Calculated properties

Task: estimate the PET-MAD corrected by r2SCAN+U, by classical dynamics result for orthorhombic barium indium oxide (Ima2) (element: O, temperature: 1200, vacancies: 2).
Answer: log10 of the O tracer diffusion coefficient (or its upper bound) at 1200 K with 2% O vacancies, from MD with a DFT-corrected potential -6.18 cm²/s, log₁₀ σ_O (ionic, 1200 K, 2% of O sites vacant, value or upper limit) -0.77 log₁₀ of S/cm and Arrhenius activation energy of oxygen diffusivity with 2% of oxygen sites unoccupied from MD simulations using a DFT-corrected machine-learning potential 0.76 eV